Relaxed structures from a DFT study of GaMe3 adsorbed on GaAs(100)-(2×2), ending in As dimers with one H each

They can include metastable forms and reference structures, such as a clean host or a free molecule. Learned potentials proposed many of the starting structures, and made any amorphous part.

A slab (As40C3Ga33H17), relaxed in r2SCAN+rVV10 with the first 36 atoms held:
93
Lattice="11.2952 0 0 0 11.2952 0 0 0 35" pbc="T T F"
H 3.93 3.989 5
H 10.189 4.482 5
H 9.578 9.637 5
H 4.541 10.13 5
As 6.582 0.918 6.049
As 1.889 1.906 6.049
As 0.935 6.565 6.049
As 7.537 7.554 6.049
As 3.645 3.647 6.444
As 10.473 4.824 6.444
As 9.293 9.295 6.444
As 4.826 10.472 6.444
Ga 2.819 0.202 7.573
Ga 5.653 2.621 7.573
Ga 0.199 2.83 7.589
Ga 2.625 5.642 7.589
Ga 8.466 5.85 7.573
Ga 0.005 8.269 7.573
Ga 5.846 8.477 7.589
Ga 8.273 11.289 7.589
As 9.883 1.412 8.899
As 7.059 4.236 8.864
As 4.236 7.059 8.899
As 1.412 9.883 8.864
As 4.236 1.412 9.125
As 9.883 7.059 9.125
As 1.412 4.236 9.158
As 7.059 9.883 9.158
Ga 0 0 10.434
Ga 5.648 0 10.434
Ga 2.824 2.824 10.434
Ga 8.471 2.824 10.434
Ga 0 5.648 10.434
Ga 5.648 5.648 10.434
Ga 2.824 8.471 10.434
Ga 8.471 8.471 10.434
As 7.019 1.461 11.849
As 4.288 4.192 11.841
As 9.832 4.278 11.838
As 1.371 7.109 11.85
As 9.936 9.84 11.841
As 4.184 9.926 11.841
As 1.453 1.362 11.856
As 7.1 7.01 11.854
Ga 8.495 0.007 13.112
Ga 11.272 2.821 13.117
Ga 2.842 5.65 13.112
Ga 5.625 8.468 13.116
Ga 5.651 2.842 13.398
Ga 8.47 5.623 13.398
Ga 0.009 8.496 13.399
Ga 2.822 11.269 13.405
As 1.408 4.239 14.444
As 7.057 9.891 14.439
As 9.88 1.415 14.482
As 4.228 7.062 14.478
As 4.238 1.41 14.873
As 7.067 4.224 14.898
As 9.896 7.053 14.861
As 1.414 9.881 14.912
Ga 8.281 8.534 16.041
Ga 11.267 0.244 16.098
Ga 8.508 2.585 16.117
Ga 2.582 2.856 16.066
Ga 0.239 5.609 16.087
Ga 5.589 5.839 16.073
Ga 2.848 8.22 16.113
Ga 5.897 11.269 16.081
As 10.485 3.642 17.235
As 3.627 4.82 17.227
As 4.83 9.298 17.234
As 9.29 10.486 17.228
As 6.579 7.558 17.511
As 7.546 0.917 17.646
As 0.933 1.91 17.628
As 1.891 6.554 17.648
H 7.353 4.386 18.252
H 9.764 6.84 18.266
H 10.172 3.984 18.671
H 3.953 4.473 18.659
H 4.56 9.598 18.69
H 9.604 10.129 18.66
C 7.173 4.613 19.308
C 9.535 6.982 19.328
H 6.129 4.387 19.532
H 9.765 8.016 19.59
Ga 7.659 6.487 19.762
H 7.792 3.924 19.892
H 10.221 6.339 19.89
H 5.631 7.243 21.159
C 6.707 7.416 21.211
H 6.885 8.493 21.183
H 7.054 7.05 22.181

A slab (As40C3Ga33H17), relaxed in r2SCAN+rVV10 with the first 36 atoms held:
93
Lattice="11.2952 0 0 0 11.2952 0 0 0 35" pbc="T T F"
H 3.93 3.989 5
H 10.189 4.482 5
H 9.578 9.637 5
H 4.541 10.13 5
As 6.582 0.918 6.049
As 1.889 1.906 6.049
As 0.935 6.565 6.049
As 7.537 7.554 6.049
As 3.645 3.647 6.444
As 10.473 4.824 6.444
As 9.293 9.295 6.444
As 4.826 10.472 6.444
Ga 2.819 0.202 7.573
Ga 5.653 2.621 7.573
Ga 0.199 2.83 7.589
Ga 2.625 5.642 7.589
Ga 8.466 5.85 7.573
Ga 0.005 8.269 7.573
Ga 5.846 8.477 7.589
Ga 8.273 11.289 7.589
As 9.883 1.412 8.899
As 7.059 4.236 8.864
As 4.236 7.059 8.899
As 1.412 9.883 8.864
As 4.236 1.412 9.125
As 9.883 7.059 9.125
As 1.412 4.236 9.158
As 7.059 9.883 9.158
Ga 0 0 10.434
Ga 5.648 0 10.434
Ga 2.824 2.824 10.434
Ga 8.471 2.824 10.434
Ga 0 5.648 10.434
Ga 5.648 5.648 10.434
Ga 2.824 8.471 10.434
Ga 8.471 8.471 10.434
As 1.453 1.363 11.849
As 4.288 4.192 11.841
As 9.831 4.279 11.841
As 7.1 7.01 11.85
As 9.934 9.841 11.838
As 4.184 9.927 11.841
As 7.018 1.462 11.856
As 1.372 7.109 11.854
Ga 8.495 0.002 13.117
Ga 11.272 2.816 13.112
Ga 2.847 5.65 13.116
Ga 5.63 8.469 13.112
Ga 5.649 2.85 13.405
Ga 8.463 5.623 13.399
Ga 0.002 8.496 13.398
Ga 2.821 11.276 13.398
As 1.415 4.227 14.439
As 7.064 9.879 14.444
As 9.887 1.408 14.482
As 4.244 7.057 14.477
As 4.234 1.414 14.873
As 7.058 4.238 14.912
As 9.871 7.066 14.861
As 1.405 9.895 14.898
Ga 0.19 5.584 16.04
Ga 11.26 0.239 16.118
Ga 8.5 2.58 16.098
Ga 2.575 2.849 16.081
Ga 5.625 5.899 16.113
Ga 2.884 8.28 16.072
Ga 8.233 8.51 16.088
Ga 5.89 11.263 16.066
As 10.477 3.632 17.227
As 3.643 4.821 17.234
As 4.846 9.299 17.227
As 9.282 10.477 17.236
As 1.894 6.561 17.508
As 7.539 0.914 17.627
As 0.926 1.907 17.646
As 6.581 7.564 17.648
H 10.009 7.288 18.26
H 1.141 9.732 18.267
H 10.163 3.99 18.659
H 3.911 4.521 18.69
H 4.517 9.645 18.659
H 9.595 10.137 18.672
C 10.235 7.141 19.322
C 1.311 9.498 19.323
H 9.996 6.108 19.581
H 2.354 9.721 19.557
Ga 0.819 7.622 19.761
H 9.553 7.788 19.884
H 0.689 10.185 19.906
H 1.587 5.595 21.154
C 1.763 6.671 21.201
H 2.84 6.848 21.16
H 1.409 7.021 22.175

A slab (As40C3Ga33H17), relaxed in r2SCAN+rVV10 with the first 36 atoms held:
93
Lattice="11.2952 0 0 0 11.2952 0 0 0 35" pbc="T T F"
H 3.93 3.989 5
H 10.189 4.482 5
H 9.578 9.637 5
H 4.541 10.13 5
As 6.582 0.918 6.049
As 1.889 1.906 6.049
As 0.935 6.565 6.049
As 7.537 7.554 6.049
As 3.645 3.647 6.444
As 10.473 4.824 6.444
As 9.293 9.295 6.444
As 4.826 10.472 6.444
Ga 2.819 0.202 7.573
Ga 5.653 2.621 7.573
Ga 0.199 2.83 7.589
Ga 2.625 5.642 7.589
Ga 8.466 5.85 7.573
Ga 0.005 8.269 7.573
Ga 5.846 8.477 7.589
Ga 8.273 11.289 7.589
As 9.883 1.412 8.899
As 7.059 4.236 8.864
As 4.236 7.059 8.899
As 1.412 9.883 8.864
As 4.236 1.412 9.125
As 9.883 7.059 9.125
As 1.412 4.236 9.158
As 7.059 9.883 9.158
Ga 0 0 10.434
Ga 5.648 0 10.434
Ga 2.824 2.824 10.434
Ga 8.471 2.824 10.434
Ga 0 5.648 10.434
Ga 5.648 5.648 10.434
Ga 2.824 8.471 10.434
Ga 8.471 8.471 10.434
As 1.452 1.363 11.849
As 4.287 4.193 11.841
As 9.833 4.278 11.841
As 7.103 7.009 11.848
As 9.934 9.841 11.84
As 4.182 9.927 11.839
As 7.019 1.461 11.856
As 1.371 7.109 11.855
Ga 8.497 0.005 13.12
Ga 11.271 2.814 13.115
Ga 2.846 5.651 13.116
Ga 5.631 8.47 13.106
Ga 5.647 2.848 13.403
Ga 8.466 5.624 13.397
Ga 0.006 8.5 13.402
Ga 2.815 11.273 13.397
As 1.414 4.227 14.441
As 7.059 9.882 14.44
As 9.892 1.405 14.49
As 4.248 7.059 14.471
As 4.227 1.41 14.868
As 7.061 4.237 14.903
As 9.873 7.07 14.864
As 1.404 9.896 14.909
Ga 0.186 5.58 16.043
Ga 11.256 0.237 16.14
Ga 8.497 2.582 16.095
Ga 2.571 2.842 16.081
Ga 5.628 5.894 16.099
Ga 2.889 8.275 16.07
Ga 8.228 8.515 16.081
Ga 5.881 11.263 16.062
As 10.467 3.639 17.235
As 3.659 4.805 17.216
As 4.851 9.293 17.232
As 9.258 10.488 17.243
As 1.916 6.54 17.496
As 7.519 0.926 17.622
As 6.582 7.555 17.639
As 0.921 1.916 17.66
H 0.587 9.39 18.194
H 10.152 4.022 18.661
H 3.931 4.519 18.675
H 4.524 9.633 18.666
H 9.542 10.144 18.684
H 2.135 9.918 18.867
C 1.185 9.435 19.109
H 10.28 6.781 19.518
H 0.653 10.083 19.812
Ga 1.409 7.612 19.892
C 11.019 6.668 20.317
H 3.964 7.475 20.265
H 11.184 5.602 20.485
C 3.083 7.19 20.846
H 3.159 6.127 21.08
H 10.575 7.08 21.228
H 3.126 7.738 21.792

A slab (As40C3Ga33H17), relaxed in r2SCAN+rVV10 with the first 36 atoms held:
93
Lattice="11.2952 0 0 0 11.2952 0 0 0 35" pbc="T T F"
H 3.93 3.989 5
H 10.189 4.482 5
H 9.578 9.637 5
H 4.541 10.13 5
As 6.582 0.918 6.049
As 1.889 1.906 6.049
As 0.935 6.565 6.049
As 7.537 7.554 6.049
As 3.645 3.647 6.444
As 10.473 4.824 6.444
As 9.293 9.295 6.444
As 4.826 10.472 6.444
Ga 2.819 0.202 7.573
Ga 5.653 2.621 7.573
Ga 0.199 2.83 7.589
Ga 2.625 5.642 7.589
Ga 8.466 5.85 7.573
Ga 0.005 8.269 7.573
Ga 5.846 8.477 7.589
Ga 8.273 11.289 7.589
As 9.883 1.412 8.899
As 7.059 4.236 8.864
As 4.236 7.059 8.899
As 1.412 9.883 8.864
As 4.236 1.412 9.125
As 9.883 7.059 9.125
As 1.412 4.236 9.158
As 7.059 9.883 9.158
Ga 0 0 10.434
Ga 5.648 0 10.434
Ga 2.824 2.824 10.434
Ga 8.471 2.824 10.434
Ga 0 5.648 10.434
Ga 5.648 5.648 10.434
Ga 2.824 8.471 10.434
Ga 8.471 8.471 10.434
As 4.288 4.194 11.839
As 9.831 4.279 11.84
As 9.934 9.84 11.839
As 4.185 9.925 11.838
As 1.453 1.362 11.854
As 7.019 1.463 11.852
As 7.102 7.009 11.855
As 1.369 7.109 11.852
Ga 8.493 0.003 13.112
Ga 11.272 2.821 13.114
Ga 2.846 5.652 13.112
Ga 5.625 8.468 13.115
Ga 5.655 2.855 13.4
Ga 8.471 5.622 13.405
Ga 11.292 8.491 13.401
Ga 2.822 11.268 13.399
As 1.412 4.237 14.441
As 7.062 9.883 14.44
As 9.882 1.412 14.48
As 4.236 7.057 14.478
As 4.242 1.414 14.858
As 7.061 4.24 14.915
As 9.879 7.058 14.878
As 1.409 9.877 14.898
Ga 11.263 0.227 16.091
Ga 8.493 2.573 16.106
Ga 2.598 2.858 16.058
Ga 0.249 5.62 16.076
Ga 5.615 5.895 16.111
Ga 2.848 8.228 16.093
Ga 8.225 8.508 16.081
Ga 5.888 11.267 16.062
As 10.511 3.614 17.202
As 3.646 4.819 17.221
As 4.809 9.316 17.2
As 9.288 10.468 17.223
As 7.544 0.902 17.635
As 0.954 1.888 17.611
As 1.907 6.552 17.635
As 6.544 7.592 17.634
H 7.191 4.482 18.254
H 9.63 6.918 18.251
H 4.487 9.669 18.634
H 10.251 3.917 18.675
H 3.963 4.466 18.655
H 9.61 10.122 18.658
C 7.258 4.44 19.345
C 9.689 6.851 19.342
H 10.727 7.005 19.641
H 7.093 3.409 19.663
H 6.444 5.059 19.734
H 9.086 7.671 19.742
Ga 8.984 5.132 19.994
H 9.718 3.122 21.429
H 10.982 4.37 21.434
C 9.905 4.196 21.454
H 9.53 4.573 22.41
